First-principles data

We ran r2SCAN on HSE06 geometries on As on Ga's site next to O on As's site in zinc-blende GaAs (F-43m) (charge 0, spin 1/2, about C3v symmetry, nucleus: As with 4 Ga at 2.45 to 2.48 Å, 8.31 Å from the atom with the most spin, mean of 6 alike) (remark: this charge is never the stable one; the cell is far too small for this state; the sign means little, as η is near 1) and found that its ⁷⁵As NQCC is 10.4 MHz.